{"compound": "non-crystalline SiO₂ with 4.1 surface OH groups per square nanometer", "system": "methoxo(methyl)bis(methylcyclopentadienyl)hafnium adsorbed on a full inhibitor layer of acetic acid (bound by AcOH + OH* → C2H3O2* + H2O; 3.4 per nm²), slab cell with a surface area of 1.45 nm²", "method": "r2SCAN+rVV10", "remark": "not checked against measurements; one patch of a glass that a learned potential made; the slab has a lower form", "molecular adsorption energy (negative if bound) [eV]": -0.87}
{"compound": "melt-quenched amorphous InGaZnO₄ (quench rate 270 K/ps)", "system": "Ga atom (with a share of the trapped electrons; neighbours O at 1.83, 1.84 and 1.91 Å; nearest metal Ga at 2.45 Å; 1.44 Å from the defect) at an O vacancy (charge 0; the missing O was bonded to 1 In and 2 Ga; nearest metals Ga at 1.4 Å, Ga at 1.5 Å, In at 2.3 Å, In at 3.3 Å and In at 3.7 Å)", "method": "LAK on r2SCAN geometries", "remark": "such values missed their lab check; a learned potential made the glass; includes a lasting rearrangement of the glass; the sign means little, as η is near 1", "⁷¹Ga C_Q [MHz]": 18.1, "quadrupolar asymmetry": 0.93}
{"compound": "non-crystalline HfO₂ with 6.7 surface OH groups per square nanometer", "system": "reaction BuSH → SBu* + H* (by S-H scission; BuSH = butanethiol), slab cell with a surface area of 1.19 nm²", "method": "rev-vdW-DF2//r2SCAN+rVV10", "remark": "r2SCAN+rVV10 missed its lab check on barriers; one patch of a glass that a learned potential made", "E_TS − E_IS, with the adsorbed state as initial state (IS) [eV]": 0.30, "ΔE_TS (vs. separated reactants) [eV]": -0.65}
{"compound": "prereaction complex for the addition MoO₂Br₂(g) + H₂O(g) → MoO(OH)₂Br₂(g)", "system": "calculated as a singlet", "method": "r2SCAN-D4//ωB97X-D3(BJ)", "remark": "not checked against measurements", "ΔH_298 with respect to the isolated reactants [kJ/mol]": -31.3}
{"compound": "the aqueous cleavage of the Ge-Si bond of GeF3-SiH3 (a cluster model of SiGe) by OH⁻", "system": "3 further explicit waters, etchant at 1 mol/L, associative path", "method": "ωB97M-V/SMD//B3LYP-D4", "remark": "this method missed its lab check; the change with temperature is unreliable; ωB97M-V's barriers for Ge and SiGe are far above those from measured etch rates", "activation free energy at 80 °C (largest rise from the reactants or any earlier minimum) [kJ/mol]": 155.2, "log10 of the pseudo-first-order Eyring rate constant per bond in s⁻¹ at 80 °C and 1 mol/L etchant": -10.1}
{"compound": "amorphous In-Zn oxide (In:Zn = 1:2)", "system": "Zn atom (neighbours O at 2.02, 2.04, 2.07, 2.11 and 2.13 Å; nearest metal Zn at 2.81 Å; 3.73 Å from the defect) at interstitial H (charge 0; as H on metal; nearest metals Zn at 1.7 Å, In at 2.1 Å, In at 2.5 Å, Zn at 2.9 Å and Zn at 3.0 Å)", "method": "HSE06 on r2SCAN geometries", "remark": "a learned potential made the glass; the structure isn't a minimum in HSE06; the isotropic part lacks core polarization; this form is never the stable one in HSE06", "isotropic value of the ⁶⁷Zn hyperfine A tensor [MHz]": -7.7, "principal value of A(⁶⁷Zn) with the smallest magnitude [MHz]": -6.6, "⁶⁷Zn hyperfine coupling A_yy (intermediate-magnitude principal value) [MHz]": -8.0, "principal value of A(⁶⁷Zn) with the largest magnitude [MHz]": -8.6}
{"compound": "non-crystalline In–Ga–Zn oxide with [In]:[Ga]:[Zn] = 3:1:2", "system": "O atom (bonded to 4 In at 2.15 to 2.25 Å), pristine structure from quench run 1", "method": "HSE06 on r2SCAN geometries", "remark": "such values missed their lab check; a learned potential made the glass", "C_Q(¹⁷O) [MHz]": -2.93}
{"compound": "gaseous Ir(CO)", "system": "name: carbonyliridium", "method": "ωB97M-V//ωB97X-D3(BJ)", "Ir 5d weight in the excess-electron MO of the relaxed anion [%]": 99, "excess-electron orbital RMS radius (optimised anion) [angstrom]": 1.1}
{"compound": "AlN", "system": "Ge_Al-C_N complex, charge-state-specific ground-state geometry", "method": "HSE06 hybrid DFT", "remark": "not checked against measurements", "ΔE_f (q = 0) at a hydrostatic volume change ΔV/V_0 = -1.5% [meV]": 83, "ΔE_f (q = 0) at a hydrostatic volume change ΔV/V_0 = +1.5% [meV]": -81, "formation enthalpy change of the defect in charge state 0 with -2% equibiaxial strain in the (001) plane [meV]": 144, "formation enthalpy change of the defect in charge state 0 with +2% equibiaxial strain in the (001) plane [meV]": -132, "change in defect formation energy at -1% strain under uniaxial stress along [100] for charge state 0, most favorable orientation [meV]": 23, "change in defect formation energy at +1% strain under uniaxial stress along [100] for charge state 0, most favorable orientation [meV]": -25}
{"compound": "Si", "system": "Sb_Si-B_Si complex, charge 0, C3v symmetry, local vibrational mode: the highest of 2, 2-fold degenerate", "method": "RPBE at r2SCAN's lattice", "harmonic frequency calculated in the 64-atom host supercell with one k-point [cm-1]": 643}
{"compound": "pristine β-Si₃N₄(0001)", "system": "etch step *Si + *NH2 + HCl(g) → *Si-Cl + NH3(g) (HCl turning NH2 into NH3; once the site has reacted with 2 HCl), 1.50 nm² slab model", "method": "r2SCAN+rVV10", "remark": "the surface is metastable, as it has a lower form", "energy of the highest occupied state of the initial slab, referenced to vacuum [eV]": -6.05, "lowest unoccupied level of the slab relative to the vacuum level before reaction [eV]": -3.46, "difference in outward supercell dipole between the transition state and the starting surface (TS minus surface) [e Å]": 0.25, "q_Hirshfeld(reacting N, TS) [e]": -0.28}
{"compound": "BH₂* → BH* + H* on W(110)", "method": "rev-vdW-DF2", "remark": "not checked against measurements", "ΔE_rxn (species adsorbed separately) [eV]": -0.02}
{"compound": "TiCl₂* + H* reaction yielding TiCl* + HCl* on the Si-terminated (021) face of TiSi₂ in the C49 structure (axis convention a < c < b)", "method": "RPBE//rev-vdW-DF2", "remark": "only an estimate, as no saddle converged", "ΔE‡ from the separately adsorbed reactants [eV]": 1.00}
{"compound": "an adlayer of EtCp on Ir(211)", "system": "1.09 nm² cell", "method": "rev-vdW-DF2", "WF at 0.9 per nm² [eV]": 4.61, "mean Bader charge per adsorbate at 0.9 per nm² [e]": -0.12, "WF at 1.8 per nm² [eV]": 3.91, "mean Bader charge per adsorbate at 1.8 per nm² [e]": -0.20, "WF at 2.7 per nm² [eV]": 3.68, "mean Bader charge per adsorbate at 2.7 per nm² [e]": -0.22}
{"compound": "monoclinic ZrO₂", "space_group": "No. 14", "system": "Oᵢ defect, charge +1, spin 1/2, about C1 symmetry, nucleus: Zr with 8 O at 2.05 to 2.79 Å, 2.79 Å from the atom with the most spin", "method": "PBEsol on HSE06 geometries", "remark": "this charge is never the stable one", "quadrupolar coupling constant of ⁹¹Zr [MHz]": -34.5, "Voronoi atomic spin population ρ [electrons]": 0.001}
{"compound": "bare rutile-phase TiO₂(110) slab", "system": "ligand transfer O* + SO2Cl2 → O-SO2Cl* + Cl*, which hands Cl to a top Ti atom (originally bonded to 5 O), A = 1.15 nm² per surface cell", "method": "transition-state theory on rev-vdW-DF2//r2SCAN+rVV10", "remark": "not checked against measurements; a higher saddle may lie on the way; sensitive to the slab's thickness; the barrier may be largely the molecule's release from another site", "log10 of the reaction rate per free site (s⁻¹) from the gas at 1 Torr and 150 °C": -9.0, "log10 of the reaction rate per free site (s⁻¹) from the gas at 1 Torr and 250 °C": -7.1, "log10 of the reaction rate per free site (s⁻¹) from the gas at 1 Torr and 350 °C": -5.8, "log10 of the rate coefficient in s⁻¹ for crossing the activation barrier from the adsorbed state, 150 °C": -5.4, "log10 of the rate coefficient in s⁻¹ for crossing the activation barrier from the adsorbed state, 250 °C": -1.9, "log10 of the rate coefficient in s⁻¹ for crossing the activation barrier from the adsorbed state, 350 °C": 0.5}
{"compound": "O vacancy with 2 Al occupying the place of 2 neighboring Hf in the interfacial region of amorphous HfO₂ on amorphous In₃GaZn₂O₈", "system": "0.1 Å into the a-HfO₂ from interface 1", "method": "HSE06 hybrid DFT", "remark": "one site in one model; a nearby site is lower; a lower state of another sort isn't counted; includes a wider rearrangement of the stack; this method missed its lab check", "(+2/0) charge transition level above the a-In₃GaZn₂O₈ VBM [eV]": 0.86}
{"compound": "gaseous AlMe2(OH)", "system": "name: hydroxodimethylaluminium", "method": "ωB97M-V//ωB97X-D3(BJ)", "C 2p AO contribution to the ionized MO (vertical ionization) [%]": 75, "Al 3p AO contribution to the ionized MO (vertical ionization) [%]": 6, "O 2p AO contribution to the ionized MO (vertical ionization) [%]": 6, "H 1s AO contribution to the ionized MO (vertical ionization) [%]": 5, "C 2s AO contribution to the ionized MO (vertical ionization) [%]": 5, "RMS radius of the orbital vacated by vertical ionization [angstrom]": 1.9}
{"compound": "amorphous In-Ga-Zn oxide (In:Ga:Zn = 1:1:4)", "system": "O atom (bonded to 1 Ga and 3 Zn; 3.78 Å from the defect) at interstitial H (charge -1; as a hydroxyl; nearest metals Zn at 2.5 Å, Zn at 2.5 Å, Zn at 2.5 Å, Zn at 2.6 Å and Zn at 3.1 Å)", "method": "r2SCAN meta-GGA", "remark": "such values missed their lab check; a learned potential made the glass; metals trap two of the electrons, and in HSE06 such forms are almost never as stable as charge +1", "C_Q(¹⁷O) [MHz]": 2.39, "quadrupolar asymmetry": 0.60}
{"compound": "the aqueous cleavage of the Si-N bond of Si(OH)3-NH2 (a cluster model of silicon nitride) by acid hydrolysis with H3O⁺", "system": "no further explicit waters, etchant at 1 mol/L, associative path", "method": "B3LYP-D4/C-PCM", "remark": "this method missed its lab check; with so few waters the separated reactants lie too high, so the etchant seems too reactive; ωB97M-V's Si-N barriers are far below those from measured etch rates", "free energy rise between the two structures that determine the ωB97M-V barrier (25 °C) [kJ/mol]": 83.0}
{"compound": "clean Cu(111) surface", "system": "bis(ethylcyclopentadienyl)ruthenium adsorbed on a full inhibitor layer of acetylacetone (enol) (bound by Hacac → C5H7O2* + ½ H2; 2.7 per nm²), less one molecule per cell,, slab cell with a surface area of 1.48 nm²", "method": "r2SCAN+rVV10", "remark": "the inhibitors move aside, over an unknown barrier", "shortest hydrogen–copper distance, from the molecule to the surface [angstrom]": 2.82, "height of the precursor Ru atom above the topmost heavy atom of the undisturbed layer [angstrom]": 0.9, "Bader charge of the adsorbate [e]": -0.06}
{"compound": "the 180° domain wall on (11-20) in wurtzite Al0.958Sc0.042N", "system": "the armchair inversion boundary, one random arrangement of 240 sites", "method": "r2SCAN+rVV10", "remark": "not checked against measurements", "domain wall formation energy per unit area [mJ/m²]": 283, "average domain wall migration barrier per unit area for a one-step advance of a flat wall [mJ/m²]": 294}
{"compound": "Pt5AgSi", "space_group": "P4/mmm", "method": "r2SCAN+SOC + Boltzmann transport", "remark": "the same calculation in r2SCAN missed its lab check", "ρ_ph along the a axis at 673 K [μΩ-cm]": 37.1, "c-axis phonon-limited resistivity at 673 K [μΩ-cm]": 57.1, "directionally averaged electron-phonon resistivity at 673 K [μΩ-cm]": 42.0}
{"compound": "gas-phase DEA reaction AlHF₂ + e⁻ → AlF₂ + H⁻", "method": "CCSD(T)//ωB97X-D3(BJ)", "remark": "not checked against measurements", "thermochemical threshold at 0 K [eV]": 2.94}